Calculated properties

Within r²SCAN+rVV10, monoclinic Zn₂ZrTiTe₆ (Pm) is found to have a crystal density of 6.02 g/cm^3, a formation energy ΔEcp relative to the most competing phases of 33 meV per atom, a cohesive energy Ec of 3.68 eV/atom and a D(EF) of 0.17 per eV per atom. ZnSi2Bi2 (P1) was studied in r²SCAN+rVV10, where its crystal density equals 7.08 g/cm^3, its formation energy ΔEcp relative to the most competing phases equals 69 meV per atom, its cohesive energy Ec equals 3.21 eV/atom and its D(EF) equals 0.13 per eV per atom. Within r2SCAN, cubic MnPd₇Be₈ (Pm-3m) is found to have a crystal density of 8.13 g/cm^3, a cohesive energy Ec of 4.40 eV/atom and a D(EF) of 0.279 per eV per atom. monoclinic CoFe₂In₃AlO₁₀ (P2/m) was studied in r²SCAN+U, where its crystal density equals 5.92 g/cm^3 and its formation energy ΔEcp relative to the most competing phases equals 26 meV per atom. Within r²SCAN+rVV10, monoclinic AgSc₂O₂(PO₄) (P2₁/c) is found to have a crystal density of 4.54 g/cm^3, a formation energy ΔEcp relative to the most competing phases of 73 meV per atom and a cohesive energy Ec of 6.10 eV/atom. Ba3MgTe4 (Pnma) was studied in r2SCAN, where its crystal density equals 4.75 g/cm^3, its formation energy ΔEcp relative to the most competing phases equals 54 meV per atom and its cohesive energy Ec equals 3.92 eV/atom. Ag2Zn2SiO5 (Cmcm) was studied in r2SCAN, where its crystal density equals 4.87 g/cm^3, its formation energy ΔEcp relative to the most competing phases equals 98 meV per atom and its cohesive energy Ec equals 4.29 eV/atom. rhombohedral Hg₂PoS (R3m) was studied in r²SCAN+rVV10, where its crystal density equals 8.48 g/cm^3, its formation energy ΔEcp relative to the most competing phases equals 99 meV per atom, its cohesive energy Ec equals 1.80 eV/atom and its D(EF) equals 0.17 per eV per atom. monoclinic FeTe₄ (C2/m) was studied in r²SCAN+rVV10, where its crystal density equals 6.70 g/cm^3, its formation energy ΔEcp relative to the most competing phases equals 83 meV per atom, its cohesive energy Ec equals 2.97 eV/atom and its D(EF) equals 0.28 per eV per atom. Within r2SCAN, BaMgSn2Se6 (I4/mcm) is found to have a crystal density of 4.43 g/cm^3, a formation energy ΔEcp relative to the most competing phases of 22 meV per atom and a cohesive energy Ec of 3.57 eV/atom. Within r2SCAN, Ra2SiO4 (P213) is found to have a crystal density of 6.26 g/cm^3, a formation energy ΔEcp relative to the most competing phases of 104 meV per atom and a cohesive energy Ec of 5.77 eV/atom. orthorhombic TaOsIr (Pnma) was studied in r2SCAN, where its crystal density equals 20.42 g/cm^3, its formation energy ΔEcp relative to the most competing phases equals 61 meV per atom, its cohesive energy Ec equals 8.20 eV/atom and its D(EF) equals 0.63 per eV per atom.